DFT results

* Rh(acac) adsorbed on Si-terminated MnP-type RhSi(011) (axes b < a < c), acac: acetylacetonate: rev-vdW-DF2 smallest bond length between Rh of the adsorbate and Si of the surface 2.37 Å, shortest bond from adsorbate Rh to surface Rh 2.71 Å, smallest bond length between O of the adsorbate and Si of the surface 1.70 Å, longest intra-adsorbate C-C bond length 1.50 Å, max. C-O bond length (adsorbate) 1.40 Å, max. Rh-C bond length (adsorbate) 2.23 Å